Lu1 O6 Sb1 Sn1 (P312)
functional: G0W0 from r²SCAN (with r²SCAN's spin-orbit coupling added)
calculated excess of the least direct gap over the band gap by G0W0 with spin-orbit coupling: 0.12 eV

As1 In1 Se1 (Pnma)
functional: G0W0 from r²SCAN (with r²SCAN's spin-orbit coupling added)
calculated excess of the least direct gap over the band gap by G0W0 with spin-orbit coupling: 0.00 eV